Computed values

We ran r²SCAN+rVV10 on InAs(111)A covered by Ag(111) (remark: this method failed a lab check: work of separation) and found that its work of separation is 1.05 J/m².